Calculated properties

formula, space group, case, experiment, method, result
Sc2Ba3F12, No. 127, -, -, r2SCAN+rVV10, density 4.92 g/cm³; energy above competing phases -46 meV/atom; cohesive energy 5.85 eV/atom
Bi2OS2, P4/nmm, -, -, rev-vdW-DF2, density 7.51 g/cm³; energy above competing phases -7 meV/atom
Zr3GeO8, No. 121, -, -, DFT-r2SCAN, density 5.97 g/cm³; energy above competing phases 2 meV/atom; cohesive energy 6.91 eV/atom
CoMg2Sc2, No. 139, -, -, DFT-r2SCAN, density 3.25 g/cm³; energy above competing phases -10 meV/atom; cohesive energy 3.43 eV/atom; states at Fermi level 0.28 per eV per atom
stannite SnCdCu2Se4, No. 121, -, density 5.76 g/cm³ (tetragonal), r2SCAN+rVV10, density 5.78 g/cm³; energy above competing phases 9 meV/atom; cohesive energy 3.40 eV/atom; states at Fermi level 0.00 per eV per atom
CrMn3Se6, No. 148, -, -, DFT-r2SCAN, density 5.44 g/cm³; energy above competing phases 43 meV/atom; cohesive energy 3.60 eV/atom; states at Fermi level 0.36 per eV per atom
Al2Ni8Sc2H, No. 5, no spin, -, DFT-r2SCAN, density 6.43 g/cm³; cohesive energy 4.66 eV/atom; states at Fermi level 0.526 per eV per atom
Cu2PSe3, Imm2, -, -, DFT-r2SCAN, density 5.32 g/cm³; energy above competing phases 46 meV/atom; cohesive energy 3.28 eV/atom; states at Fermi level 0.26 per eV per atom
Ag2Ga2TeS3, C2, -, -, r2SCAN+rVV10, density 5.18 g/cm³; energy above competing phases 24 meV/atom; cohesive energy 3.52 eV/atom
Hg2Ag5Mg, No. 55, -, -, BEEF-vdW, density 10.04 g/cm³; energy above competing phases 96 meV/atom; states at Fermi level 0.30 per eV per atom
Pb2GeTeSe2, No. 156, -, -, r2SCAN+rVV10, density 7.53 g/cm³; energy above competing phases 40 meV/atom; cohesive energy 3.46 eV/atom
NdRh2P2, P4/nmm, -, -, DFT-r2SCAN, density 8.30 g/cm³; energy above competing phases 6 meV/atom; states at Fermi level 0.46 per eV per atom
WBa15P48, No. 1, -, -, r2SCAN+rVV10, density 3.91 g/cm³; energy above competing phases 85 meV/atom; cohesive energy 4.05 eV/atom
L13 CuPt3, -, -, -, MS2, density 19.06 g/cm³; states at Fermi level 0.73 per eV per atom
orthorhombic ScGdO3, -, -, "density 6.638 g/cm³ (perovskite, from unit-cell volume)", r2SCAN+rVV10, density 6.70 g/cm³; energy above competing phases -20 meV/atom; cohesive energy 7.28 eV/atom
Y2Ni3Rh, R-3m, -, -, DFT-r2SCAN, density 8.05 g/cm³; energy above competing phases 36 meV/atom; cohesive energy 5.09 eV/atom; states at Fermi level 0.98 per eV per atom